Computed values

an unsupported 10-cation-layer slab model of the brookite TiO2 (001) surface (indexed on a 9.2 × 5.4 × 5.1 Å cell, bare) was studied in r²SCAN on r²SCAN+rVV10 geometries (remark: not checked against measurements; these methods wrongly put other TiO2 phases below rutile), where its E − E_bulk(rutile, P42/mnm) equals 149.5 meV per cation and its parent-crystal energy referenced to the bulk P42/mnm rutile phase equals -28.7 meV per cation.
Within r²SCAN+rVV10, a periodic stack of TiO2 and GeO2 (001) layers sharing one rutile lattice (2 and 1 cation planes in turn, stress-free, space group P21/c) (remark: not checked against measurements) is found to have an effective coordination number of Ge of 6, a Δr_max(Ge) from the ideal site of 0.00 Å and a Δr_max(O) from the ideal site of 0.05 Å.
Within B3LYP-D4/C-PCM, the second intermediate in the aqueous cleavage of the Si-As bond of Si(OH)3-AsH2 (a cluster model of arsenic-doped silicon) by water (3 further explicit waters, in pure water, associative path; at this point: with the bond broken and a new group on the center) is found to have a length of the Si–As bond to the leaving group of 4.014 Å.
Within transition-state theory on ωB97M-V//r²SCAN+rVV10, H2 adsorbed on a full inhibitor layer of trichloro(propyl)silane (bound by Si(nPr)Cl3 + H* → SiC3H7Cl2* + HCl; 2.7 per nm²) on amorphous Al2O3 with 7.2 OH per nm² (1.11 nm² cell, gas at 10 Pa) (remark: r2SCAN+rVV10 missed its lab check on layers' densities and losses; one patch of a glass that a learned potential made; the slab has a lower form) is found to have a lg θ_eq for molecular adsorption at 250 °C, with no reactions considered of -7.0.
the neon–sulfur neutral-atom pair in isolation (lowest electronic state found, head-on collision, by centre-of-mass energy) was studied in scalar-relativistic ωB97M-V (remark: not checked against measurements), where its distance of closest approach at 1 eV equals 2.061 Å, its distance of closest approach at 3 eV equals 1.620 Å, its distance of closest approach at 10 eV equals 1.267 Å, its distance of closest approach at 30 eV equals 1.015 Å, its distance of closest approach at 100 eV equals 0.774 Å and its distance of closest approach at 300 eV equals 0.577 Å.
Within PBE0-D3(BJ), the gas-phase reaction Rh(CH2CHCHCH2)Cp → RhCp + CH2CHCHCH2 (remark: not checked against measurements) is found to have a reaction enthalpy at 298 K of 325.1 kJ mol⁻¹ and a Δ_rS(298 K, 1 bar) of 201 J/(mol K).
Randomly placed Zr atoms on Al sites in ZrAl in Cmcm (6.2 per 100 lattice sites, or 12% of the Al sites) was studied in PBEsol, where its typical nearest-neighbor distance d(Al–Al) equals 2.64 Å, its typical distance d(Al–Zr) to the closest Zr atom equals 2.86 Å and its typical nearest-neighbor distance d(Zr–Zr) equals 3.01 Å.
SiMe3Cl adsorbed on Si(100)-(2×1), with one NH2 and one H on each dimer, and every NH2 on the same side of the row (coverage 0.85 per nm², intact) was studied in r²SCAN+rVV10, where its N-H(surf)···Cl hydrogen bond length (shortest, H···Cl) equals 2.53 Å and its largest adsorption-induced change in Si-Cl bond length equals 0.022 Å.
An O atom (bonded to 3 In and 1 Zn; 2.57 Å from the defect) at interstitial H (charge -1; as H on metal; nearest metals Ga at 1.6 Å, Zn at 1.8 Å, Ga at 2.9 Å, In at 3.0 Å and Ga at 3.2 Å) in amorphous InGaZnO4 was studied in r2SCAN (remark: not checked against measurements; a learned potential made the glass; usually not the lowest form at this charge; without the cell's charged background, about 0.2 eV higher per unit of positive charge; with the core hole its sign may differ), where its initial-state chemical shift of the O 1s binding energy from its mean in the defect-free film equals -0.05 eV and its initial-state oxygen 1s core-electron binding energy minus that of the same atom without the defect equals -0.11 eV.
Within r2SCAN, selenium replacing oxygen in beta-Ga2O3 in C2/m (in its lowest form at each charge) (remark: not checked against measurements) is found to have an algebraically smallest eigenvalue of P_ij, the elastic dipole tensor, in the +2 charge state with E_F at the valence-band edge (positive if the crystal expands) of 6.0 eV, an intermediate principal double-force moment of the defect (elastic dipole, positive = expansive), charge +2, Fermi level at the top of the valence band of 18.4 eV and a largest principal elastic dipole component, q = +2, Fermi level referenced to and set at the VBM (positive sign for lattice dilation) of 24.4 eV.
gaseous NiBr(NH2) (name: amidobromonickel) was studied in ωB97M-V//ωB97X-D3(BJ) (remark: not checked against measurements; spin-contaminated; lacks the spin-orbit correction), where its vertical IP equals 9.64 eV.
An O atom (bonded to 2 In, 1 Ga and 1 Zn at 1.94 to 2.32 Å) in non-crystalline In–Ga–Zn oxide with [In]:[Ga]:[Zn] = 2:1:1 (defect-free, quenched sample 1) was studied in HSE06 on r²SCAN geometries (remark: such values missed their lab check; a learned potential made the glass), where its C_Q (e²qQ/h) of ¹⁷O equals 2.53 MHz.
Within PBE0-D3(BJ)//ωB97X-D3(BJ), gaseous ZrF4(CO) (name: carbonyltetrafluorozirconium) (remark: not checked against measurements; DFT may falsely share the charge between the ion's pieces) is found to have an IP_ad (cation is a complex of weakly interacting fragments) of 11.92 eV.
The reaction Cl* + H* → HCl(g) (recombinative desorption) at neighbouring atoms of two dimers in one row (Ge-Cl and Ge-H) on otherwise unpassivated Ge(001)-(2×1) (2.56 nm² cell) was studied in HSE06-D3(BJ)//r²SCAN+rVV10 (remark: r2SCAN+rVV10 missed its lab check on barriers), where its ΔE‡ equals 1.38 eV, its reverse activation energy from the adsorbed products equals 0.06 eV and its overall energy barrier including desorption (largest rise from any state to a later one) equals 1.71 eV.
Within PBEsol, the band of the Si-O stretch of OH bonded to Si (mixed with the motion of the slab's own bonds; one mode per cell) at the reacting site after the step O-H* + (O)2HfCl2* → (O)3HfCl* + HCl (earlier: HfCl4 binds at O-H and loses Cl as HCl, then the grafted group loses Cl as HCl to another O-H) on amorphous SiO2 with 4.1 OH per nm² (1.5 nm² cell) (remark: not checked against measurements; one small patch, and a learned potential made the glass; the product may have lower forms) is found to have an IR intensity per cell with the field normal to the surface of 24 km/mol.
Within r²SCAN+rVV10//rev-vdW-DF2, the reaction HF* → F* + H* on Al-terminated Al3Ta(110) (remark: not checked against measurements) is found to have a ΔE of reaction with adsorbates at infinite separation of -1.38 eV.
the gas-phase reaction Mo(C6H6)(CO)3 → Mo(CO)3 + C6H6 was studied in r²SCAN-D4//PBE0-D3(BJ) (remark: not checked against measurements), where its reaction enthalpy at 298 K equals 243.7 kJ mol⁻¹.
the gas-phase dissociative ionization e⁻ + Ru(CO)4(PMe3) → Ru(CO)3(PMe3)⁺ + CO + 2 e⁻ was studied in ωB97M-V//ωB97X-D3(BJ) (remark: not checked against measurements; far from the other functionals), where its 0 K thermochemical threshold energy equals 7.69 eV.
Within ωB97X-D3(BJ), gaseous SnF⁻ (triplet, anion of: tin monofluoride) is found to have a Hirshfeld atomic charge of Sn of -0.57 e, a Hirshfeld atomic charge of F of -0.43 e, an integrated spin density on the Sn atom (Hirshfeld partitioning) of 1.92 and an integrated spin density on the F atom (Hirshfeld partitioning) of 0.08.
Within ωB97M-V/SMD//B3LYP-D4, hydrolytic Si–N scission mediated by aqueous H2SO4 in a SiF3-NHSiH3 cluster representing silicon nitride (3 further explicit waters, etchant at 1 mol/L, its parts already together, associative path) (remark: this method missed its lab check; rough, as its top isn't a saddle; ωB97M-V's Si-N barriers are far below those from measured etch rates) is found to have a contribution of the gas-phase electronic energy to Δ‡G at T = 25 °C of 8.6 kJ mol⁻¹, a continuum solvation term of the activation Gibbs energy ΔG‡ at 25 °C of 64.8 kJ mol⁻¹, a ZPE part of the Gibbs barrier (25 °C) of -16.6 kJ mol⁻¹, a thermal enthalpy component of the free energy barrier at 25 °C of 4.5 kJ mol⁻¹ and a −TΔ‡S (25 °C) of -11.6 kJ mol⁻¹.
Rhenium replacing silicon in β-Si3N4 (net spin 0 μB at charge -1 and 1 μB at charge -2, in a metastable form at charge -2) was studied in HSE06 (remark: one charge is never the lowest (negative U)), where its mass-weighted atomic displacement between the relaxed -1 and -2 charge states equals 3.38 amu^½ Å and its maximum ionic displacement between the -1 and -2 charge states equals 0.23 Å.
The model's 4 Al atoms bonded to three O and two Pt in the amorphous Al2O3 in a stack of Pt(111)/a-Al2O3/Pt(111) was studied in PBEsol on r²SCAN geometries (remark: atoms' shifts narrowly missed their lab check; one small model of the interface; the shift's zero is unsure by a few tenths of an eV; the frozen core made Al's shifts 12% off in test molecules), where its average initial-state contribution to the Al 2p binding-energy shift, measured from the mean line 3 to 5.5 Å into the amorphous Al2O3 from the metal equals 0.05 eV, its minimum initial-state Al 2p core-level shift relative to the mean line in amorphous Al2O3 3 to 5.5 Å from the metal equals -0.26 eV and its highest Al 2p binding energy shift without final-state screening, with zero at the mean line in amorphous Al2O3 at a distance of 3 to 5.5 Å from the metal equals 0.43 eV.
a free-standing (111) film of 5 cation layers cut from polar orthorhombic (Pca21) Hf0.5Zr0.5O2 (polar axis c, Hf and Zr in alternate planes, bare) was studied in r²SCAN+rVV10 (remark: not checked against measurements; includes the effect of the field from its faces' net charge), where its surface excess stress per side of the slab, parallel to the 7.14 Å cell axis (negative if compressive) equals 2.93 N/m, its excess stress per surface transverse to the 7.14 Å cell edge (positive values tensile) equals 2.86 N/m and its per-face excess shear stress magnitude along the 7.14 Å cell vector equals 0.32 N/m.
Within DLPNO-CCSD(T)/CBS//B3LYP-D4 plus ωB97M-V/SMD solvation, Si-Si scission by H2O(l) (Si model cluster: SiH2(OH)-SiH2F) (3 further explicit waters, in pure water, associative path) (remark: this method missed its lab check; the change with temperature is unreliable) is found to have a log10 of the Eyring rate constant per bond (s⁻¹) in pure water at 80 °C of -5.9 and a log10 of the Eyring rate constant per bond (s⁻¹) in pure water at 160 °C of -4.1.
Within r²SCAN+rVV10, lithium- and titanium-codoped wurtzite AlN, with 2.08% and 4.17% of cation sites occupied, respectively (stress-free, one quasi-random Al45Ti2LiN48 cell) is found to have a mean Born effective charge of nitrogen at right angles to the c axis of -2.55 e and an average Born effective charge of N, ∥ c of -2.72 e.
Within HSE06, an interstitial fluorine atom in ferroelectric TaLiO3 in R3c (with the pure elements as reservoirs) (remark: a lower state may be missing; not checked against measurements) is found to have a ΔH_f (E_F = E_VBM + E_g/2) of -0.26 eV, a thermodynamically stable charge state at E_F = E_VBM + E_g/2 of -1 e and an E_form at the VBM (q = -1) of 2.49 eV.
Within r2SCAN, the 21 non-hydroxyl O atoms (those within 4 Å of the defect) at an O vacancy holding two H (charge +2; as one H on metal and a hydroxyl; the missing O was bonded to 3 In; nearest metals In at 2.1 Å, In at 2.5 Å, Zn at 2.8 Å, In at 2.9 Å and Zn at 3.4 Å) in non-crystalline In–Ga–Zn oxide with [In]:[Ga]:[Zn] = 4:2:3 (remark: not checked against measurements; a learned potential made the glass; without the cell's charged background, about 0.2 eV higher per unit of positive charge) is found to have a mean initial-state O 1s core-level shift (CLS) in binding energy vs. the same atoms without the defect of 0.10 eV.
the splitting of a free GeH2Br2 molecule into neutral GeHBr2 and H fragments was studied in CCSD(T)//ωB97X-D3(BJ) (remark: not checked against measurements), where its bond strength (BDE, 0 K) equals 3.39 eV.
Within r²SCAN + Landauer transport, interstitial C impurity at an asymmetric Σ27 grain boundary in fcc Rh, (1 -4 1)/(-11 -4 5), misorientation 35.4° (site ranked 3 of 129 from the most stable by a learned potential, 1.09 solute atoms per nm²) (remark: this method missed its lab check on pure metals' clean boundaries) is found to have an increase in resistance-area product over the clean boundary of 0.022 fΩ m², a resistance-area product of 0.467 fΩ m², a mean electron reflection probability for incidence from the (1 -4 1) grain of 52.6 %, a mean electron reflection probability for incidence from the (-11 -4 5) grain of 52.2 % and a G/A (Landauer) of 1.121 ×10¹⁵ S/m².
the gas-phase reaction Se(OEt)2 → SeH(OEt) + MeCHO was studied in ωB97M-V//PBE0-D3(BJ) (remark: not checked against measurements), where its reaction enthalpy at 298 K equals 17.1 kJ mol⁻¹, its Δ_rG (298 K, 1 bar) equals -38 kJ mol⁻¹, its Δ_rG (500 K, 1 bar) equals -77 kJ mol⁻¹ and its Δ_rG (700 K, 1 bar) equals -116 kJ mol⁻¹.
Mo on Al's site in zinc-blende AlAs in F-43m (charge +1, 2 unpaired electrons, no free-carrier scattering, 1e20 defects/cm³, 300 K, relaxation-time approximation) was studied in PBEsol (partly with r²SCAN force constants) + T-matrix and Boltzmann transport (remark: the same calculation in r2SCAN missed its lab check on dopants that give free carriers; the defect's scattering is probably a little low; leaves out scattering by the defect's spin or reorientation), where its ν at 50% cumulative κ_L equals 1.5 THz and its cutoff phonon mean free path for 50% accumulation of κ_lat equals 310 nm.
Within PBEsol, zinc blende AlN with Be on 12.5% of the cation sites and compensating vacancies on 4.17% of the N sites (stress-free, one quasi-random Al42Be6N46 cell) (remark: not checked against measurements) is found to have a unit-cell parameter a of 4.351 Å.